Crystal  Case  Functional  Remark  Defect–wall interaction energy, with attraction counted as positive [eV]  Absolute domain-to-domain energy difference of the defect [eV]
Ca-for-Al substitution at the (10-10) 180° domain wall of wurtzite-structure AlN  zigzag inversion domain boundary (IDB*), charge state q = -1, one defect per 185 Å² of wall  r2SCAN on r2SCAN+rVV10 geometries  not checked against measurements; uncorrected for its images' field, which can attract the wall  0.136  0.000
Gd in place of Al at the 180° domain wall on (10-10) in wurtzite AlN  the zigzag inversion boundary IDB*, charge 0, one defect per 93 Å² of wall  HSE06 on r2SCAN+rVV10 geometries  not checked against measurements  0.032  0.000